First-principles data

* aqueous oxidation of the Si-H bond of SiH2(CH3)-H (a cluster model of hydrogen-rich SiC or SiCO) by HO2⁻, 1 M etchant, +3 explicit H2O, multi-step oxidation: B3LYP-D4/C-PCM (remark: this method missed its lab check) Gibbs energy change at 25 °C on going from the structure at the foot of the ωB97M-V barrier to the one at its top 87.4 kJ/mol
* zinc-blende aluminum phosphide, I-for-P substitution, at the chemical-potential limit giving the lowest formation energy, Δμ(I) = -1.06 eV, Δμ(P) = -1.49 eV (elemental references): r2SCAN with HSE06 band edges (remark: not converged with the cell's size; not checked against measurements) energy of formation for net charge +2 with the electron chemical potential at the VBM -0.82 eV, energy of formation for net charge +1 with the electron chemical potential at the VBM 1.08 eV, energy of formation for net charge 0 with the electron chemical potential at the VBM 3.21 eV, defect formation energy with E_F halfway between the VBM and CBM 1.47 eV
* [VO(C6H4O2)(H2O)3]⁰(aq), distorted octahedral, doublet, ligand bound by 2 phenolic O; ligand, in any protonation state: catecholate: ωB97M-V/SMD//B3LYP-D4 with no outer waters q_IAO(V) 1.41 e, intrinsic atomic orbital charge on the catecholate ligand -1.21 e, average IAO charge per water ligand 0.14 e, IAO charge q(O) of the oxo group -0.62 e, IAO charge on the most positive H 0.442 e, V spin population 1.11
* interstitial H near the interfaces of the Hf0.5Zr0.5O2/SiO2 stack on Si(001), 3.1 Å into the amorphous Hf0.5Zr0.5O2 from interface 2, the first interface of SiO2 with Hf0.5Zr0.5O2, bonded to 1 O at charge +1, bonded to 2 Hf + 1 Zr at charge -1: HISS (remark: one site in one model; one charge is only metastable; the glass itself may hold the carrier; the H stays a proton, with its electrons on the stack's own atoms; the same calculation in HSE06 missed its lab check) +1/0 CTL with respect to the VBM of Si 1.77 eV
* freestanding HfO2 membrane with (110) faces and 6 cation layers, derived from the tetragonal P42/nmc polymorph, NH3 adsorbed on both surfaces at 1 per 26 Å² each, indexed to lattice parameters 3.6, 3.6 and 5.2 Å: r2SCAN on r2SCAN+rVV10 geometries (remark: not checked against measurements; it may have no barrier to the lower form; the bare film was held to its symmetry; only metastable) average adsorption energy E_ads per NH3 molecule, referenced to the clean slab (negative if favourable) -1.194 eV
* Si(GeH3)3-H cluster modelling SiGe, with its Si-H bond oxidized by CH3C(O)OOH + HF in aqueous solution, +3 explicit H2O, [preassociated etchant] = 1 M, one-step oxidation: ωB97M-V/SMD//B3LYP-D4 (remark: this method missed its lab check) ΔG‡ at 25 °C (maximum rise in G from the reactants or any prior minimum) 139.5 kJ/mol, decadic logarithm of the Eyring–Polanyi rate per bond in s⁻¹ at 25 °C with the pre-formed etchant complex at 1 mol dm⁻³ -11.7
* zircon-type hafnium silicate, Cu-for-Hf substitution, spin state with total moment 3 μB for defect charge 0 and 2 μB for defect charge -1: HISS (remark: the same atoms are lower as another defect; the spin is unsure; a lower electronic state was found; the carrier moves to other atoms on the way, and a lower barrier may exist; such barriers missed their lab check, and real ones can be far lower) classical activation energy for hole capture at charge -1, from the CC diagram 0.04 eV, hole capture barrier from Marcus theory (initial charge state -1) 0.00 eV
* InGaZnO4 in the amorphous phase, O atom (bonded to 1 In, 1 Ga and 1 Zn; 3.47 Å from the defect) at an O vacancy (charge +2; the missing O was bonded to 2 In and 2 Ga; nearest metals In at 2.2 Å, Ga at 2.3 Å, Ga at 2.4 Å, In at 2.7 Å and Ga at 3.3 Å): r2SCAN meta-GGA (remark: such values missed their lab check; a learned potential made the glass; the sign means little, as η is near 1) ¹⁷O quadrupole coupling C_Q (eQV_zz/h) -4.34 MHz, η (EFG) 0.98